First-principles data

## PdZn$_5$ (P$\bar{6}$2m, #189)
DFT (r2SCAN) results
a-axis length: 4.737 Å
cell length c: 4.298 Å

## Sb$_2$STe$_2$ (Cm, #8), phosphorus atom occupying a sulfur lattice site (3-fold site), sublattice concentration 1/6
rev-vdW-DF2 results
a-axis length: 7.194 Å
b lattice parameter: 4.164 Å
cell length c: 19.65 Å
average distance from the dopant site to its 3 nearest neighbors: 2.724 Å
relative change in mean atomic volume: -1.038 %

## ordered In$_{0.875}$Al$_{0.125}$Sb (P1, #1)
DFT (r2SCAN) results
a-axis length: 4.611 Å
b lattice parameter: 10.27 Å
cell length c: 12.17 Å

## Ta5Mo3 (I4mm)
DFT (r2SCAN) results
a-axis length: 6.441 Å
cell length c: 26.24 Å